BrCaCl5MgTl2 in P1, P = 2 GPa; DFT-PBEsol (remark: without LO-TO splitting); highest phonon wavenumber at q = 0 (without LO–TO splitting) 321 cm^-1